{"formula": "4-layer WS2 with AbA CaC AbA BcB stacking", "case": "registry given bottom first, anions in caps", "xc": "DFT (LDA)", "remark": "not checked against measurements; the LDA lacks long-range dispersion", "interlayer binding energy per interface [meV/Å²]": 12.09}
{"formula": "monolayer PtS2 on a polar monolayer of α-In2Se3-type Ga2S3", "case": "1×1 on 1×1 cells, the polar layer strained to fit, the polar layer's dipole away from PtS2, which lies on its sixfold side", "xc": "rev-vdW-DF2", "remark": "not checked against measurements", "interlayer E_bind [meV/Å²]": 18.96, "distance from the top atomic plane of the lower layer to the bottom atomic plane of the upper layer [Å]": 2.890, "electrostatic potential difference (top vacuum minus bottom vacuum) [V]": -1.602}